Computed values

Task: estimate the DFT-PBEsol result for Ag2HfTeO6 (No. 225).
Answer: reciprocal of the direction-averaged inverse hole effective mass 1.873 mₑ

Task: estimate the DFT-PBEsol result for Ta3Cu2 (No. 139).
Answer: softest optical mode frequency at q = 0 (negative if unstable) 98.48 cm⁻¹

Q: What does DFT-PBEsol give for La2Ag3Sn6 (No. 107)?
A: The enthalpy of formation is -0.43 eV per atom.

Q: What does rVV10 give for C6H10Te6 (No. 5) (at 6 GPa)?
A: The average volume per atom is 13.2 Å3/atom.

Task: estimate the DFT-PBEsol result for Y3AlO6 (No. 146).
Answer: shear modulus (VRH average) 70.69 GPa, Young's modulus (Voigt–Reuss–Hill average) 183.8 GPa, stiffness matrix element C11 295.9 GPa, stiffness matrix element C12 148.0 GPa and stiffness matrix element C13 95.64 GPa

Task: estimate the DFT-HSE06 result for Sr3PbSn2O9 (P-3m1) (at 16 GPa).
Answer: calculated minimum vertical band gap 3.388 eV

Q: What does DFT-PBEsol give for K2ScTlCl6 (No. 146) (ordered R3 structure with 30% unlike-atom pairs)?
A: The energy relative to the R3 ordering with 100% unlike pairs is -0.717 meV per atom.

Q: What does vdW-DF-C09 give for RuCo2IrRh2Al6 (No. 25)?
A: The density of states N(E) averaged over approximately E_F ± 0.4 eV is 0.303 states/eV per atom.

Q: What does optPBE-vdW give for MoPd4Ag (No. 47)?
A: The density of states N(E) averaged over approximately E_F ± 0.2 eV is 0.618 states/eV per atom.

Q: What does r2SCAN+D3(BJ) give for Sb2STe2 (No. 8)?
A: The reciprocal of the direction-averaged inverse hole effective mass is 0.365 mₑ.

Task: estimate the MACE-MPA-0 (machine-learned potential) result for VNb5Sn2 (No. 115).
Answer: average volume per atom 18.6 Å3/atom

Task: estimate the WC result for Sr3WS6 (No. 12) (remark: doubtful).
Answer: reciprocal of the direction-averaged inverse hole effective mass 0.460 mₑ

Task: estimate the DFT-PBEsol result for GeBi2S2Te2 (No. 44) (at 6 GPa).
Answer: average volume per atom 25.8 Å3/atom

Task: estimate the DFT-HSE06 result for Ti2W3 (No. 166).
Answer: calculated band gap E_g 0.00 eV

Q: What does r2SCAN+D3(BJ) give for BaSrTiRuO6 (F-43m) (+1.5% uniaxial strain along [111])?
A: The average volume per atom is 12.4 Å3/atom.

Q: What does SG4 give for C52H46O4 (No. 2) (at 4 GPa)?
A: The calculated minimum vertical band gap is 1.813 eV.

Q: What does DFT-PBEsol give for SmS2 (No. 14)?
A: The ⟨d⟩ from the Sm site to its 9 NNs is 2.907 angstrom.

Q: What does OFR2 give for Ta2Au (No. 139)?
A: The density of states N(E) averaged over approximately E_F ± 0.2 eV is 0.594 states/eV per atom and the Fermi-surface average of v_F is 5.719 10⁵ m/s.

Task: estimate the AM05 result for BaCuZn2 (R3m).
Answer: enthalpy of formation -0.12 eV per atom

Task: estimate the DFT-r2SCAN result for ordered Hf0.25Zr0.25Ti1.5Mn (No. 139) (at 5 GPa).
Answer: average volume per atom 14.8 Å3/atom

Task: estimate the DFT-r2SCAN result for Cd5Se4Te (R3m).
Answer: conduction-band effective mass 0.08 mₑ

Task: estimate the DFT-HSE06 result for K3Ca2F7 (No. 139).
Answer: calculated band gap E_g 8.07 eV

Q: What does optB86b-vdW give for C9H8ClNO3 (P-1) (at 1.5 GPa)?
A: The calculated minimum vertical band gap is 3.136 eV.

Task: estimate the vdW-DF-cx result for Ca3Mn2N4 (No. 12) (magnetic ordering: ferromagnetic).
Answer: calculated band gap E_g 0.00 eV